compound & case & method & remark & core-level Sn 3d5/2 binding-energy shift (relative to Sn bonded to 4 N in gaseous Sn(NMe2)4) [eV] \\
\hline
OH-terminated amorphous SiO2 (4.1 OH nm⁻²) & Sn atom (in C4H12N2Sn; bonded to 2 N, and to 2 O of the surface) of the adsorbed product of the step O-H* + O-Sn(NMe2)3* → (O)2Sn(NMe2)2* + HNMe2 (earlier: Sn(NMe2)4 binds at O-H and loses NMe2 as HNMe2), θ = 0.69 nm⁻² & HSE06 ΔSCF on r2SCAN+rVV10 geometries & not checked against measurements; one small patch, and a learned potential made the glass; the surface is metastable, as it has a lower form; the product may have lower forms & 1.81 \\